Task: estimate the r2SCAN result for Al-site Sb (Sb$_{\mathrm{Al}}$) in α-Al$_{2}$O$_{3}$ [R-3c, #167] (most stable geometry for each charge state) (remark: the supercell may bias an open shell's anisotropy; not checked against measurements).
Answer: algebraically smallest eigenvalue of P$_{ij}$, the elastic dipole tensor, in the -1 charge state with E$_{F}$ at the valence-band edge (positive if the crystal expands) 16.1 eV, median eigenvalue of P$_{ij}$ for q = -1 and E$_{F}$ = E$_{v}$ (positive = lattice expansion) 36.6 eV and highest elastic dipole principal value for the defect with charge -1, Fermi level at the top of the valence band (expansion positive) 36.6 eV

Task: estimate the r2SCAN result for the H interstitial (H$_{\mathrm{i}}$) in 3C-SiC [F-43m, #216] (most stable geometry for each charge state) (remark: not checked against measurements).
Answer: algebraically smallest eigenvalue of P$_{ij}$, the elastic dipole tensor, in the +1 charge state with E$_{F}$ at the valence-band edge (positive if the crystal expands) -0.9 eV, median eigenvalue of P$_{ij}$ for q = +1 and E$_{F}$ = E$_{v}$ (positive = lattice expansion) 4.3 eV and highest elastic dipole principal value for the defect with charge +1, Fermi level at the top of the valence band (expansion positive) 5.6 eV

Task: estimate the r2SCAN result for Si-site Ga neighboring Si-site Sb (Ga$_{\mathrm{Si}}$–Sb$_{\mathrm{Si}}$) in zincblende SiGe (chemically ordered alloy, most stable configuration at every charge state) (remark: not checked against measurements).
Answer: lowest eigenvalue of the elastic dipole tensor in charge state 0 (positive for lattice expansion) 8.4 eV, P$_{2}$ (q = 0), elastic dipole tensor eigenvalue with P$_{1}$ ≤ P$_{2}$ ≤ P$_{3}$ (positive for expansion) 8.6 eV and elastic dipole tensor, max. principal value (q = 0, > 0 for expansion) 8.8 eV

Q: What does r2SCAN give for As-site O neighboring the H interstitial (O$_{\mathrm{As}}$–H$_{\mathrm{i}}$) in AlAs (most stable geometry for each charge state) (remark: not checked against measurements)?
A: The lowest eigenvalue of the elastic dipole tensor in charge state 0 (positive for lattice expansion) is -16.9 eV, the P$_{2}$ (q = 0), elastic dipole tensor eigenvalue with P$_{1}$ ≤ P$_{2}$ ≤ P$_{3}$ (positive for expansion) is -13.7 eV and the elastic dipole tensor, max. principal value (q = 0, > 0 for expansion) is 0.2 eV.

Q: What does DD-r2SCAN give for Al-site Ge neighboring a missing N atom (Ge$_{\mathrm{Al}}$–V$_{\mathrm{N}}$) in AlN (most stable geometry for each charge state) (remark: not checked against measurements)?
A: The algebraically smallest eigenvalue of P$_{ij}$, the elastic dipole tensor, in the +1 charge state with E$_{F}$ at the valence-band edge (positive if the crystal expands) is -5.4 eV, the median eigenvalue of P$_{ij}$ for q = +1 and E$_{F}$ = E$_{v}$ (positive = lattice expansion) is 0.3 eV and the highest elastic dipole principal value for the defect with charge +1, Fermi level at the top of the valence band (expansion positive) is 7.4 eV.

Q: What does DD-r2SCAN give for Hf on La's site in hexagonal La2O3 [P-3m1] (in its lowest form at each charge) (remark: not checked against measurements)?
A: The algebraically smallest eigenvalue of P$_{ij}$, the elastic dipole tensor, in the +1 charge state with E$_{F}$ at the valence-band edge (positive if the crystal expands) is -7.6 eV, the median eigenvalue of P$_{ij}$ for q = +1 and E$_{F}$ = E$_{v}$ (positive = lattice expansion) is -7.6 eV and the highest elastic dipole principal value for the defect with charge +1, Fermi level at the top of the valence band (expansion positive) is 2.0 eV.

Task: estimate the DD-r2SCAN result for Ga-site Pt (Pt$_{\mathrm{Ga}}$) in GaN (most stable geometry for each charge state) (remark: not checked against measurements).
Answer: algebraically smallest eigenvalue of P$_{ij}$, the elastic dipole tensor, in the -1 charge state with E$_{F}$ at the valence-band edge (positive if the crystal expands) 4.9 eV, median eigenvalue of P$_{ij}$ for q = -1 and E$_{F}$ = E$_{v}$ (positive = lattice expansion) 4.9 eV and highest elastic dipole principal value for the defect with charge -1, Fermi level at the top of the valence band (expansion positive) 16.1 eV

Q: What does DD-r2SCAN give for O-site F neighboring O-site N (F$_{\mathrm{O}}$–N$_{\mathrm{O}}$) in baddeleyite-type HfO$_{2}$ (most stable geometry for each charge state) (remark: the supercell may bias an open shell's anisotropy; unreliable, as a carrier is only weakly bound; not checked against measurements)?
A: The algebraically smallest eigenvalue of P$_{ij}$, the elastic dipole tensor, in the -1 charge state with E$_{F}$ at the valence-band edge (positive if the crystal expands) is 1.6 eV, the median eigenvalue of P$_{ij}$ for q = -1 and E$_{F}$ = E$_{v}$ (positive = lattice expansion) is 2.9 eV and the highest elastic dipole principal value for the defect with charge -1, Fermi level at the top of the valence band (expansion positive) is 11.3 eV.